At the optB88-vdW level, the (11-20) face of Zr2TaMoC4 (zirconium tantalum molybdenum carbide) [R3m] (6.4 Å film) shows an electronic DOS in a window of about ±0.2 eV centered on the Fermi energy of 0.445 states/eV per atom.
According to HSE12s, a C14 ZrV2(10-10) slab (8.9 Å film) has an electronic DOS in a window of about ±0.2 eV centered on the Fermi energy of 1.091 states/eV per atom.
At the rev-vdW-DF2 level, the (010) surface of Sc3TaNb2C6 [C2/m] (4.8 Å film) shows an electronic DOS in a window of about ±0.2 eV centered on the Fermi energy of 0.521 states/eV per atom.
At the r²SCAN level, a VWGeSi3(110) slab [P4mm] (9.0 Å film) shows an electronic DOS in a window of about ±0.2 eV centered on the Fermi energy of 0.628 states/eV per atom.
According to HSE06, a rock-salt scandium arsenide(001) slab [Fm-3m] (16.2 Å film) has an electronic DOS in a window of about ±0.2 eV centered on the Fermi energy of 0.055 states/eV per atom.
According to LDA, the (110) surface of In2SbSe [P4/mmm] (5.9 Å film) has an electronic DOS in a window of about ±0.2 eV centered on the Fermi energy of 0.335 states/eV per atom.
According to N12, the (110) face of PtAu5Ag4 intermetallic [P4/mmm] (8.1 Å film) (remark: doubtful) has an electronic DOS in a window of about ±0.2 eV centered on the Fermi energy of 0.383 states/eV per atom.
According to HSE12s+SOC, the (110) face of WIr2Al intermetallic [P4/mmm] (10.0 Å film) has an electronic DOS in a window of about ±0.2 eV centered on the Fermi energy of 0.464 states/eV per atom.
At the r²SCAN level, the (010) surface of WMoGeSi3 [Cmcm] (11.9 Å film) shows an electronic DOS in a window of about ±0.2 eV centered on the Fermi energy of 0.325 states/eV per atom.
At the PBEsol level, the (110) face of LaScPd2 intermetallic [P4/mmm] (7.2 Å film) shows an electronic DOS in a window of about ±0.2 eV centered on the Fermi energy of 0.738 states/eV per atom.
According to OFR2, the (110) face of tungsten dioxide (WO2) [Fm-3m] (6.9 Å film) has an electronic DOS in a window of about ±0.2 eV centered on the Fermi energy of 0.668 states/eV per atom.
At the r²SCAN level, the (100) face of Nb2Si (niobium silicide) [I4/mcm] (6.1 Å film) shows an electronic DOS in a window of about ±0.2 eV centered on the Fermi energy of 1.460 states/eV per atom.